Computed values

Within r2SCAN on r2SCAN+rVV10 geometries, a C atom (bonded to 3 C, and to Hf of the surface) of intact adsorbed Ru(EtCp)2 on bare monoclinic HfO2(001) (coverage 0.95 per nm²) (remark: the surface is metastable, as it has a lower form; partly dissociated, with a bond stretched by over 18%; a bond of the surface opens) is found to have a Bader atomic charge q(C) in the electronic ground state of -0.03 e.
Within r2SCAN on r2SCAN+rVV10 geometries, a C atom (in C4H12HfN2; bonded to 3 H and N; one of 4 alike) of the adsorbed product of the step Hf(NMe2)3* → Hf(NMe2)2* + NMe2* (earlier: Hf(NMe2)4 dissociates at its bond to NMe2) on clean anatase TiO2(101) (adsorbate coverage of 0.86 per nm²) (remark: the product may have lower forms) is found to have a Bader atomic charge q(C) in the electronic ground state of 0.34 e, a Bader charge of C with the core hole (hole charge included) of -0.79 e, a number of electrons gained by the adsorbate on core-hole formation from Bader analysis, which overestimates the charge transfer of 0.21 and a range of initial-state C 1s core-level shifts among like atoms (max − min) of 0.13 eV.
Within r2SCAN on r2SCAN+rVV10 geometries, a C atom (bonded to 3 H and C; 3.2 Å above the adsorbate-free surface's top heavy atom; one of 5 alike) of intact adsorbed W(NtBu)2(NMe2)2 on bare (001) surface of C54-TiSi2 (adsorbate coverage of 0.64 per nm²) (remark: the thin slab distorts; the surface is metastable, as it has a lower form; partly dissociated, with a bond stretched by over 18%; a bond of the surface opens) is found to have a Bader atomic charge q(C) in the electronic ground state of -0.04 e, a Bader charge of C with the core hole (hole charge included) of -1.12 e, a number of electrons gained by the adsorbate on core-hole formation from Bader analysis, which overestimates the charge transfer of 0.54 and a range of initial-state C 1s core-level shifts among like atoms (max − min) of 0.50 eV.
A C atom (in CO; bonded to O, and to 3 Co of the surface) of reacted COS (split into CO (on Co) and S (on Co)) on bare Co(0001) slab (adsorbate coverage of 1.19 per nm²) was studied in r2SCAN on r2SCAN+rVV10 geometries (remark: other products may be lower), where its Bader atomic charge q(C) in the electronic ground state equals 0.59 e, its Bader charge of C with the core hole (hole charge included) equals -0.07 e, its on-site spin magnetic moment μs of C (ground state, no core hole) equals -0.05 μ_B, its local spin moment ms(C) with the core hole present equals -0.14 μ_B and its number of electrons gained by the adsorbate on core-hole formation from Bader analysis, which overestimates the charge transfer equals 1.11.
Within r2SCAN on r2SCAN+rVV10 geometries, a C atom (bonded to 3 H and C; C-C 1.53 Å; one of 3 alike) of intact adsorbed Hf(NEtMe)4 on fluorine-terminated (101) surface of α-cristobalite SiO2 with 4.9 F atoms/nm² (adsorbate coverage of 0.61 per nm²) is found to have a Bader atomic charge q(C) in the electronic ground state of 0.03 e, a Bader charge of C with the core hole (hole charge included) of -1.10 e, a number of electrons gained by the adsorbate on core-hole formation from Bader analysis, which overestimates the charge transfer of 0.06 and a range of initial-state C 1s core-level shifts among like atoms (max − min) of 0.11 eV.
A C atom (in C3H9Si; bonded to 3 H and Si; C-Si 1.88 Å) of reacted SiMe3Cl (split into C3H9Si (on O) and Cl (on Zn)) on clean wurtzite ZnO(10-10) (adsorbate coverage of 0.75 per nm²) was studied in r2SCAN on r2SCAN+rVV10 geometries (remark: other products may be lower), where its Bader atomic charge q(C) in the electronic ground state equals -0.75 e, its Bader charge of C with the core hole (hole charge included) equals -1.40 e and its number of electrons gained by the adsorbate on core-hole formation from Bader analysis, which overestimates the charge transfer equals 0.14.
Within r2SCAN on r2SCAN+rVV10 geometries, a C atom (in a molecule with no bond to the surface; bonded to O and Ru; one of 3 alike) of intact adsorbed tricarbonyl(2,3-dimethylbutadiene)ruthenium on hydroxylated α-Al2O3(0001) surface with 15.3 bridging OH groups per nm² (adsorbate coverage of 0.73 per nm²) is found to have a Bader atomic charge q(C) in the electronic ground state of 0.98 e, a Bader charge of C with the core hole (hole charge included) of 0.43 e, a number of electrons gained by the adsorbate on core-hole formation from Bader analysis, which overestimates the charge transfer of 0.06 and a range of initial-state C 1s core-level shifts among like atoms (max − min) of 0.06 eV.
A C atom (bonded to H, O and 2 C) of intact adsorbed iPrOH on bare, unpassivated (110) InP (adsorbate coverage of 0.68 per nm²) was studied in r2SCAN on r2SCAN+rVV10 geometries, where its Bader atomic charge q(C) in the electronic ground state equals 0.47 e, its Bader charge of C with the core hole (hole charge included) equals -0.61 e and its number of electrons gained by the adsorbate on core-hole formation from Bader analysis, which overestimates the charge transfer equals 0.15.